Computed values

At the HSE level, YMoBO6 (space group P21) shows a computed bandgap energy of 4.7 eV.

According to r²SCAN, tetragonal MnFeGaS4 (space group No. 82) has a computed bandgap energy of 0.7 eV.

At the DD-r2SCANH with spin-orbit coupling level, elpasolite Cs2NaLaF6 shows a computed bandgap energy of 11.9 eV.

At the r²SCAN level, rhombohedral Li5Ni6Cu9 (space group No. 166) shows a computed bandgap energy of 0.0 eV.

According to r2SCAN+U, trirutile-type Li2MoF6 (space group P42/mnm) has a computed bandgap energy of 1.8 eV.

According to r²SCAN, orthorhombic LaScPt2 (space group No. 63) has a computed bandgap energy of 0.0 eV.

According to HSEsol, tetragonal Li2HgCl4 (space group No. 82) has a computed bandgap energy of 4.4 eV.

At the PBE0 level, monoclinic metaboric acid (space group No. 9) shows a computed bandgap energy of 9.4 eV.

At the HSE level, Ra2BaPoO6 (space group R-3) shows a computed bandgap energy of 3.5 eV.

At the r2SCAN+rVV10 level, trigonal LiSrI3 (space group No. 156) shows a computed bandgap energy of 3.6 eV.

At the HSE level, monoclinic Na2SnTeO6 (space group No. 14) shows a computed bandgap energy of 3.0 eV.

At the DD-r2SCANH with spin-orbit coupling level, trigonal NaBiCd2Se4 (space group No. 164) shows a computed bandgap energy of 1.4 eV.

According to r2SCAN+U, monoclinic FeTiO(PO4) (space group No. 15) has a computed bandgap energy of 1.9 eV.

At the HSE level, orthorhombic Rb2PtAs2 (space group No. 63) shows a computed bandgap energy of 1.4 eV.

At the HSE level, Te4I3Cl (space group P-1) shows a computed bandgap energy of 1.7 eV.

According to r²SCAN, orthorhombic LiCuF4 (space group No. 18) has a computed bandgap energy of 1.7 eV.

According to HSE, tetragonal Hg2SiO4 (space group No. 88) has a computed bandgap energy of 4.2 eV.

At the r2SCAN+rVV10 level, rhombohedral Eu3Bi2Te2S4 (space group No. 166) shows a computed bandgap energy of 0.0 eV.

At the r²SCAN level, trigonal VFeSb2 (space group No. 164) shows a computed bandgap energy of 0.0 eV.

According to GGA-PBE, orthorhombic CsAuO2 (space group No. 62) has a computed bandgap energy of 1.6 eV.

At the GGA-PBE level, monoclinic strontium selenite (space group No. 14) shows a computed bandgap energy of 3.8 eV.

At the HSE level, tetragonal Na2Ti2As2O (space group No. 139) shows a computed bandgap energy of 0.4 eV.

At the r2SCAN+D4 level, rhombohedral BiCdO3 (space group No. 146) shows a computed bandgap energy of 1.2 eV.

According to HSE, hexagonal Ba2TaMoO6 (space group No. 187) has a computed bandgap energy of 2.1 eV.